DFT results

Within HSEsol, Y4Al5Zn [Amm2] is found to have a mean atomic volume of 21.8 Å³ per atom.

Within SCAN, CaNiO2 [P4/mmm, no. 123] (P = 12 GPa) (remark: doubtful) is found to have a near-E_F spin polarization of -25.38 %.

iron monotelluride [P63/mmc, no. 194] was studied in WC, where its calculated band-gap energy equals 0.00 eV.

Within rev-vdW-DF2, BiSF [P63mc, no. 186] (remark: doubtful) is found to have an electron effective mass of 0.41 m0.